Formula; Case; Method; Remark; Peak electron-impact TICS [Å²]; Electron energy at the peak of the ionisation cross section [eV]
gaseous W(CO)4(OH2); name: aquatetracarbonyltungsten; binary-encounter-Bethe (BEB) theory on Hartree-Fock orbitals with an ωB97M-V threshold; "not checked against measurements; Hartree-Fock's electronic state may differ from DFT's"; 18.9; 84